DFT results

According to HSE06 on r2SCAN geometries, an In atom (neighbours O at 2.08, 2.09, 2.11 and 2.12 Å; H at 2.00 Å; nearest metal Zn at 3.13 Å; 2.0 Å from the defect) at an O vacancy holding two H (charge +1; as two H on metals; the missing O was bonded to 2 In and 1 Ga; nearest metals Ga at 1.7 Å, In at 2.0 Å, In at 2.4 Å, Ga at 3.3 Å and Zn at 3.9 Å) in a-InGaZnO4 at a low density of 4.75 g/cm³ (remark: a learned potential made the glass; the structure isn't a minimum in HSE06; this form is never the stable one in HSE06) has an integrated s spin density within the atom's PAW sphere of -0.002 electrons, a p contribution to the atom's net spin in its projector augmented-wave (PAW) sphere of -0.002 electrons and a spin-up minus spin-down d occupation in the atom's PAW sphere of 0.001 electrons.